SevenNet-0 (machine-learned potential) predicts that Ti$_{5}$Cr$_{2}$N$_{7}$ (space group C2/m, no. 12) (C2/m site ordering, fraction of unlike pairs = 38%) has a ΔE$_{f}$ of -1.4 eV atom⁻¹.

DFT-PBE gives TiWTe8 (space group P422) (+1.2% biaxial strain in the (001) plane) a calculated electronic band gap of 0.0 eV.